Within DFT (PBEsol), Cu3TeS3Cl (R3m) (+1.5% shear strain between [1-100] and [11-20]) is found to have a CBM effective mass of 0.57 mₑ.
H4MnO2BrCl (Cm) (+1% uniaxial strain along [010]) was studied in r2SCAN meta-GGA (remark: doubtful), where its CBM effective mass equals 2.39 mₑ.
Within DFT (PBE), AsK4PZn (R3m) (+3% uniaxial strain along [11-20], other dimensions held) is found to have a CBM effective mass of 0.26 mₑ.
Within DFT-LDA, O8Si3Zr (C2/m) is found to have a CBM effective mass of 1.19 mₑ.
Within DFT (PBEsol), SnSi4C5 (R3m) (+0.75% biaxial strain in the (10-10) plane) is found to have a CBM effective mass of 0.37 mₑ.
Within r2SCAN meta-GGA, Ba3O9Ti2Zr (Pmm2) (at 6 GPa) (remark: doubtful: the result may have an error that comes from the set-up or the analysis) is found to have a CBM effective mass of 1.00 mₑ.
Within DFT-LDA, Hf2SiGeO8 (Imm2) is found to have a CBM effective mass of 0.43 mₑ.
Pb2HfZrO6 (I4mm) (-1% biaxial strain in the (110) plane) was studied in r2SCAN meta-GGA, where its CBM effective mass equals 0.32 mₑ.
K2MgO2 (Immm) was studied in DFT (PBEsol), where its CBM effective mass equals 0.36 mₑ.
Within r2SCAN meta-GGA, BrRb (Fm-3m) (on the lattice of KBr) is found to have a CBM effective mass of 0.36 mₑ.
Within DFT (PBE), Ba2O6TiZr (P4mm) (remark: doubtful) is found to have a CBM effective mass of 0.72 mₑ.
Within DFT-LDA, ordered Sn0.25Si0.75C (Amm2) (+1.6% uniaxial strain along [100], other dimensions held) is found to have a CBM effective mass of 0.29 mₑ.
Within DFT (PBEsol), C2HfSi (P3m1) is found to have a CBM effective mass of 0.75 mₑ.
Within PBE+D3(BJ), P2Pd3S8 (P-3m1) (+3% uniaxial strain along [1-100], other dimensions held) is found to have a CBM effective mass of 1.05 mₑ.
GeO6Si2 (C2) (+0.75% biaxial strain in the (001) plane) was studied in DFT (PBEsol), where its CBM effective mass equals 0.53 mₑ.
Within DFT-LDA, cubic perovskite BaO3Ti (+2% biaxial strain in the (111) plane) is found to have a CBM effective mass of 0.56 mₑ. Experiment gives BaO3Ti (P4mm) an electron mass of 6.5 m_e (n-type).
Within vdW-DF, Cl6LiNb (R-3) (-1.6% uniaxial strain along [0001]) is found to have a CBM effective mass of 1.87 mₑ.
Within DFT (PBEsol), AsHg3ISe4 (P63mc) (remark: doubtful: the k-points may have missed a band edge, or a crossing of bands) is found to have a CBM effective mass of 0.17 mₑ.
AlGaO6Zn3 (R3m) (+3% uniaxial strain along [0001], other dimensions held) was studied in DFT (PBE), where its CBM effective mass equals 0.22 mₑ.
Within DFT (PBE), S3SeTe2Zn6 (P3m1) (-0.8% biaxial strain in the (0001) plane) is found to have a CBM effective mass of 0.14 mₑ.
Al2MgS2Se2 (C2) was studied in DFT (PBEsol), where its CBM effective mass equals 0.50 mₑ.
GeLi2S3 (Cmc21) was studied in rSCAN, where its CBM effective mass equals 0.74 mₑ.
Ga2MgS2Se2 (C2) (+2.25% biaxial strain in the (001) plane) was studied in DFT (PBE), where its CBM effective mass equals 0.21 mₑ.
Within DFT (PBE), BaTiF6 (P2/m) (remark: doubtful) is found to have a CBM effective mass of 1.52 mₑ.